We ran r2SCAN on Al2Zn5Ag [Pbam, #55] and found that its worst-axis resistivity scaling figure of merit ρ_0 × λ is 9.73 ×10⁻¹⁶ Ω m².
We ran r2SCAN on Rh2TiZr3 [P4mm, #99] and found that its plasma energy is 3.62 eV, its √⟨v_F²⟩ is 3.63 ×10⁵ m/s, its resistivity–mean free path product (ρλ) is 14.9 ×10⁻¹⁶ Ω m², its smallest principal plasma frequency is 2.98 eV, its max. plasma freq. is 3.90 eV and its product of resistivity and electron mean free path along the most favourable axis is 13.0 ×10⁻¹⁶ Ω m².
When Rh2NiY3 [P-3m1, #164] is calculated with r2SCAN, the net magnetic moment μ is 0.00 Bohr magnetons per atom.
When Cu3Si (tricopper silicide) [Cmcm, #63] is calculated with r2SCAN, the Cu-3d N(E_F) per eV per Cu atom is 0.099 and the Si-3p N(E_F) per eV per Si atom is 0.42.
We ran r2SCAN on PdAgF6 [P-1, #2] and found that its compression modulus is 37 GPa.
We ran r2SCAN on Sc4GeTe2Se [P2/m, #10] and found that its Sc-3d N(E_F) per eV per Sc atom is 0.77, its Ge-4s N(E_F) per eV per Ge atom is 0.004, its Ge-4p N(E_F) per eV per Ge atom is 0.070, its Te-5s N(E_F) per eV per Te atom is 0.003, its Te-5p N(E_F) per eV per Te atom is 0.072 and its Se-4p N(E_F) per eV per Se atom is 0.039.
We ran HSE06 on RhGaInS4 [Imma, #74] and found that its calculated energy gap is 0.00 eV.
We ran r2SCAN on LaNiPdAl [R3m] and found that its σ_abs/V for a small spherical nanoparticle in water at λ = 400–700 nm is 21 μm²/μm³ and its σ_abs/V for a small spherical nanoparticle in water at λ = 700–1350 nm is 6.0 μm²/μm³.